DFT results

When orthorhombic InB4P3As2 (space group Imm2) is calculated with PET-OMAD-S (machine-learned potential), the formation energy from the elements is -0.07 eV atom⁻¹.